DFT results

V_O + F near the interface of a-Al2O3 on a-SiO2 (within non-crystalline Al2O3, 5.2 Å from interface no. 1) was studied in hybrid DFT (HSE06) (remark: one site in one model; one charge is only metastable; the glass itself may hold the carrier; includes a wider rearrangement of the stack; this method missed its lab check), where its transition level above valence band of amorphous Al2O3 (+1/0) equals 5.72 eV.